Computed values

Formula  Case  Method  Remark  Change in the barrier to electrons at the gate electrode (positive when the effective work function goes up) [eV]
interstitial O in a stack of monoclinic HfO2(010) between TiN(001) electrodes with 7.5 more O per nm²  in the electrode's outer plane at interface 1, 9.4×10¹³ per cm²  GGA-PBEsol  one site in one model; the defect moves or rebonds away from this site; includes a wider rearrangement of the stack; only its sign was checked against measurements  -0.01
O vacancy in an O-enriched stack of amorphous SiO₂ between Ru(0001) electrodes, 1.1 extra O per nm²  3.8 Å from the electrode's outer plane at interface 2, in the amorphous SiO2, at a site bonded to 2 Si, 10.5×10¹³ per cm²  HSE  one site in one model; run without spin; only its sign was checked against measurements  0.19
interstitial O in the stack Mo(110)/amorphous SiO₂/Mo(110), with 1.8 additional O/nm²  3.3 Å inside the electrode from interface 1, 8.9×10¹³ per cm²  HSE  one site in one model; includes a wider rearrangement of the stack; only its sign was checked against measurements  -0.06
Al on Zr's site in a stack of orthorhombic Hf0.5Zr0.5O2 between TiN(111) electrodes with 5.6 more O per nm²  3.1 Å from the electrode's outer plane at interface 2, in the orthorhombic Hf0.5Zr0.5O2, at a site bonded to 6 O, 6.3×10¹³ per cm²  r²SCAN  one site in one model; the oxide holds a little charge at the Fermi level; only its sign was checked against measurements  0.11